First-principles data

Compound, Case, Method, Remark, ¹⁷O quadrupole coupling constant (C_Q) [MHz]
amorphous InGaZnO4 of low density (5.53 g/cm³), "O atom (bonded to 2 In and 1 Zn; 2.25 Å from the defect) at an O vacancy holding one H (charge -1; as H on metal; the missing O was bonded to 3 In and 1 Zn; nearest metals In at 1.7 Å, Zn at 2.0 Å, In at 2.5 Å, In at 2.7 Å and In at 2.8 Å)", LAK on r2SCAN geometries, "such values missed their lab check; a learned potential made the glass; it may ionize in a larger cell; metals trap two of the electrons, and in HSE06 such forms are almost never as stable as charge +1; the sign means little, as η is near 1", -2.80